According to r²SCAN+rVV10, rhombohedral Y8NiTe4Se3 (space group #166) has a L* of 55, an a* (CIELAB colour) of 11, a color parameter b* of -3 and a C* (CIELAB color) of 12.